| Compound | Case | Method | Remark | Result |
|---|---|---|---|---|
| orthorhombic antipolar ZrO2 (space group No. 61, Pbca) containing strontium on 6.25% of its cation sites and charge-balancing oxygen vacancies on 3.12% of its O sites | film constrained in plane to the (001) net of the polar phase, biaxially strained by -2%, own lowest-energy orientation, alloy modeled by one Zr30Sr2O62 SQS | r2SCAN | not checked against measurements | ΔE relative to the polar Pca2_1 film -49.5 meV per formula unit |
| α-cristobalite SiO2(101) with a single-silanol density of 4.9 nm⁻² | reaction O-H* + SiH2Me2 → O-SiHMe2* + H2 (first ligand exchange), in-plane supercell area of 1.63 nm² | r2SCAN+rVV10 | this method missed its lab check on barriers | E(TS) − E(adsorbed reactants) 1.58 eV; saddle-point energy relative to the reactant asymptote 1.18 eV; reverse barrier from the adsorbed products 2.45 eV; overall Ea (max. rise from any state to a later state, incl. desorption) 1.58 eV |
| rutile GeO2 | substitutional Ru impurity at the Ge site, overall spin moment 2 μB when the defect charge is 0, 1 μB when it is -1 | r2SCAN | this method missed its lab check | ε(0/-1) − Ev 2.27 eV; Ec − ε(0/-1) 0.23 eV |
| protonolysis reaction Ta(CH3O)(CH3)2Cl2(g) + CH3OH(g) → Ta(CH3O)2(CH3)Cl2(g) + CH4(g) | - | CCSD(T)//ωB97X-D3(BJ) | the same calculation in ωB97M-V missed its lab check on transition metals' reaction enthalpies | H(products) − H(reactants) at 298 K -169.3 kJ/mol |